Calculated properties

non-crystalline HfO₂ with 6.7 surface OH groups per square nanometer, reaction Hf(NMe2)4 → HfC8H24N4(H)* (in which the surface's O-H bond parts, with what it took from the surface in brackets; Hf(NMe2)4 = tetrakis(dimethylamido)hafnium) at a full inhibitor layer of trimethoxy(propyl)silane (bound by Si(nPr)(OMe)3 + H* → SiC5H13O2* + CH4O; 2.5 per nm²), less one molecule per cell,, surface cell area 1.19 nm², p = 10 Pa; transition-state theory on ωB97M-V//r2SCAN+rVV10 (remark: not checked against measurements; one patch of a glass that a learned potential made; with estimated vibrations); log10[k(250 °C)/s⁻¹] for the adsorbed precursor state reacting 6.1
CCHOH* + O* → CCHO* + OH* on Ru(0001); harmonic transition-state theory on RPBE//rev-vdW-DF2; base-10 logarithm of the per-site forward rate constant in s⁻¹ at 200 °C and unit coverages 6.0; base-10 logarithm of the per-site forward rate constant in s⁻¹ at 300 °C and unit coverages 7.3; base-10 logarithm of the per-site forward rate constant in s⁻¹ at 400 °C and unit coverages 8.3
16-formula-unit anatase TiO₂ cell containing 1 Be_Ti and 1 oxygen vacancy (V_O), minimum-energy configuration among those examined, symmetry P1, at zero applied stress; r2SCAN+rVV10 (remark: not checked against measurements); Be-site ECoN 3; maximum displacement of beryllium atoms from their ideal sites 0.78 angstrom; maximum displacement of oxygen atoms from their ideal sites 0.45 angstrom
bare NiSi(010), in the setting Pnma, whose b is the shortest axis, surface Ni atom (bonded to 6 Si, and to Zn of the adsorbate; 1.4 Å below the adsorbate-free surface's top heavy atom) beside reacted ZnEt2 (split into C2H5Zn (on Ni and Si) and C2H5 (on Si)), coverage 0.44 per nm²; PBEsol ΔSCF on r2SCAN+rVV10 geometries (remark: its lab check passed, but had no case like this; the thin slab distorts; the surface is metastable, as it has a lower form; other products may be lower); E_B(Ni 2p3/2) − E_B(substrate Ni 2p3/2) -0.28 eV
amorphous In-Ga-Zn oxide (In:Ga:Zn = 1:2:1), H atom (neighbours Ga at 1.66 Å (which has 4 O), Ga at 1.75 Å (4 O); nearest O at 2.35 and 2.40 Å) at an O vacancy holding one H (charge -1; as H on metal; the missing O was bonded to 1 In, 2 Ga and 1 Zn; nearest metals Ga at 1.8 Å, In at 2.0 Å, In at 2.2 Å, Zn at 2.5 Å and In at 3.2 Å); r²SCAN (remark: such values missed their lab check, which had only other elements; a learned potential made the glass; the structure isn't a minimum in HSE06; metals trap two of the electrons, and in HSE06 such forms are almost never as stable as charge +1); quadrupolar coupling C_Q(²H) 0.089 MHz; asymmetry parameter of the nuclear quadrupole interaction 0.12
diamond-cubic Ge, P–vacancy defect pair (P_Ge–V_Ge), at the measured lattice, charge -1, atom: Ge with 1 P at 2.38 Å and 3 Ge at 2.45 to 2.48 Å, 2.4 Å from the defect; r2SCAN ΔSCF (remark: such values missed their lab check; the ground state's spin is unsure; one k-point can split like atoms by about 0.3 eV); Ge 2p XPS chemical shift relative to the defect-free host -0.01 eV; Ge 2p BE shift due to initial-state effects, relative to the perfect lattice -0.04 eV; final-state relaxation contribution to the Ge 2p BE shift from the perfect-lattice value 0.03 eV
gas-phase reaction SbHMe2 → SbMe2 + H; PBE0-D3(BJ); Sb-H internuclear distance to the outgoing ligand in the undissociated reactant 1.716 angstrom; total Mayer-Wiberg bond order to the leaving ligand 0.96; reciprocal of the compliance constant of the bond that breaks 219 N/m; Bader charge of the leaving ligand in the reactant -0.35 e; electronic dissociation energy with fragments kept at their geometries in the reactant 285 kJ mol⁻¹
rutile O₂Sn (space group P4₂/mnm), Bi on the Sn site (Bi_Sn), dopant-favourable growth limit, (Δμ_Bi, Δμ_Sn) = (-1.73, -3.41) eV with respect to the elements; r2SCAN with HSE06 band edges (remark: not checked against measurements); formation energy in the +1 charge state with the Fermi level at the valence band maximum -0.77 eV; energy of defect formation with the Fermi level at the gap centre 0.66 eV
NO adsorbed on an isolated graphene sheet, non-dissociative adsorption, θ = 0.77 nm⁻²; rev-vdW-DF2//r2SCAN+rVV10 (remark: not checked against measurements); adsorption energy (negative if bound) -0.14 eV
gaseous SiMe2(OMe), name: methoxodimethylsilicon; ωB97M-V without VV10//ωB97X-D3(BJ) (remark: not checked against measurements); static electronic polarizability (α_xx + α_yy + α_zz)/3 11.3 Å³
polar dissociation of an isolated HfClBr molecule to HfCl⁺ and Br⁻ by electron impact; B2GP-PLYP-D3(BJ)//ωB97X-D3(BJ) (remark: not checked against measurements); thermodynamic threshold energy at 0 K 8.34 eV
Fd-3m Ge_(1−x)Ga_x with x = 0.781% (3.4×10²⁰ substitutional Ga atoms per cm³), periodically doped with neutral impurities, r2SCAN cell parameters from before doping, excluding SOC, CB edge read at the L point; TASK on r2SCAN geometries (remark: not checked against measurements); Γ-valley energy relative to the conduction band minimum in the undoped host -0.077 eV; Δ(E_Γ − E_c) of the Γ conduction valley on doping 0.005 eV; energy separation of the Δ valley at 0.81 ΓX from the conduction band edge in the undoped material 0.439 eV; Δ-valley shift with respect to the CB edge due to doping (valley at 0.81 of Γ→X) -0.004 eV
clean amorphous InGaZnO₄, C atom (bonded to O and W; one of 5 alike) of intact adsorbed W(CO)6, at a coverage of 0.86/nm²; r2SCAN ΔSCF on r2SCAN+rVV10 geometries (remark: its lab check passed, but had no case like this; one small patch, and a learned potential made the glass; a bond of the surface opens; less sure, as electrons probably drifted into a level that the hole pulls down); C 1s core-electron binding energy (CEBE) from the adsorbate-free substrate's vacuum level on a scale anchored to one measured line 293.16 eV
shorted metal-ferroelectric-metal structure of Pca2_1 Hf₀.₅Zr₀.₅O₂(001) with Pt(110) as top and bottom electrodes, film thickness 8 cation planes, ordered cation arrangement, misfit strain taken up by fcc Pt, sharp interfaces, no domain walls, P measured from cubic fluorite and directed away from the interface at plane 1; r2SCAN+rVV10 (remark: not checked against measurements; the electrode is strained by up to 5.7%; an electrode reconstructed); out-of-plane polar cation–anion displacement in cation layer 2 0.32 angstrom; out-of-plane polar cation–anion displacement in cation layer 3 0.33 angstrom; out-of-plane polar cation–anion displacement in cation layer 4 0.33 angstrom; out-of-plane polar cation–anion displacement in cation layer 5 0.33 angstrom; out-of-plane polar cation–anion displacement in cation layer 6 0.34 angstrom; out-of-plane polar cation–anion displacement in cation layer 7 0.36 angstrom
baddeleyite (O₂Zr), H interstitial (Hᵢ), charge -1, C1 symmetry, atom: the defect's H, with 3 Zr and 4 O as neighbours; r²SCAN; Einstein wavenumber ν̃_E in the stiffest direction with the remaining atoms held fixed 1430 cm⁻¹; single-atom vibrational frequency along the axis of intermediate stiffness with all other atoms frozen 1330 cm⁻¹; lowest principal Einstein frequency of the atom with the rest of the lattice held fixed 889 cm⁻¹
amorphous 5:1:6 indium-gallium-zinc oxide, Zn atom (bonded to 4 O at 1.88 to 2.04 Å), undefected host, quenched structure no. 1; r²SCAN (remark: such values missed their lab check; a learned potential made the glass; the sign means little, as η is near 1); C_Q(⁶⁷Zn) -19.8 MHz; asymmetry parameter of the nuclear quadrupole interaction 0.92
cubic AlRu (space group Pm3̄m), [111] tensile test under a steady hydrostatic tensile preload of 2 GPa, otherwise free to deform, stress and strain zeroed after preloading; r²SCAN (remark: run without spin, though a magnetic state lies lower at the highest stress); stiffness of the softest long-wavelength acoustic mode at a tensile strain of 10% 54.2 GPa; stiffness of the softest long-wavelength acoustic mode at a tensile strain of 12.5% 38.4 GPa
a-SiCN:H with 39 at.% H (modeled as Si₃₆N₂₂C₂₈H₅₄), reaction Si-C + HBr → Si-Br + H-C of one molecule with one Si-C bond, representative scissile bond of 1.89 Å, attacked Si center bearing 3 N and 1 C, departing C bearing 2 H and 2 Si, angled 107°, 110° and 115° from that bond; r2SCAN+rVV10 (remark: the glass is a bond-switching model; the molecule splits at another bond first); zero-point energy correction to the reaction energy (relative to the free gas and the empty glass) 0.19 eV
individual Au atom on a free-standing graphene membrane with one C vacancy, its 3 undercoordinated neighbours replaced by N, at the site where it adsorbs; r2SCAN+rVV10; q_Bader(Au) 0.42 e; local magnetic moment on the Au atom from Hirshfeld partitioning 0.00 μB; net spin magnetization 0 μB; shortest Au-N distance 2.30 angstrom
Ruddlesden-Popper Sr4Ti3O10 with 2 Al for Ti and 1 O vacancy in 2 formula units, lowest arrangement found, stress-free, space group Amm2; LDA (remark: not checked against measurements; its symmetry isn't settled); computed bandgap 1.46 eV
amorphous 5:1:3 indium-gallium-zinc oxide, O atom (bonded to 2 In, 1 Ga and 1 Zn; 2.86 Å from the defect) at an O vacancy holding two H (charge 0; as two H on metals; the missing O was bonded to 2 In and 1 Zn; nearest metals In at 2.1 Å, In at 2.1 Å, Zn at 2.2 Å, In at 3.2 Å and Zn at 3.2 Å); HSE06 on r2SCAN geometries (remark: such values missed their lab check; a learned potential made the glass); ¹⁷O quadrupolar coupling constant C_Q -1.39 MHz
CH2C adsorbed on Co/Si-terminated CoSi(100); RPBE//rev-vdW-DF2 (remark: the same calculation in rev-vdW-DF2 missed its lab check); reaction energy of formation from gaseous CH₄ and gaseous H₂ 3.13 eV
Al(CH₃)₃(ads) → Al(CH₃)₂(ads) + CH₃(ads) on θ-CuAl₂(001) (Al termination, acetylacetonate precoverage 2.2 nm⁻²), 1.83 nm² cell, acac: acetylacetonate; harmonic transition-state theory on RPBE//rev-vdW-DF2 (remark: the layer has a lower arrangement that the search missed; the layer rearranges into a higher form than its reference, and a lower one may exist; the barrier may be too low, as DFT didn't follow the whole path; getting through the layer probably has a higher barrier; the reactant is unbound in this method, so this means little); log10 of the rate constant of the forward reaction in s⁻¹ at 200 °C -6.7; log10 of the rate constant of the forward reaction in s⁻¹ at 300 °C -3.9; log10 of the rate constant of the forward reaction in s⁻¹ at 400 °C -1.9
anatase TiO₂ supercell of 8 formula units with 4 Al and 4 Ta substituting for Ti, lowest-energy arrangement identified, zero stress, space group P2/c; r2SCAN+rVV10 (remark: not checked against measurements); mean aluminum–ligand distance 1.911 angstrom; Al-site ECoN 5.9; mean tantalum–ligand distance 1.969 angstrom; Ta-site ECoN 5.9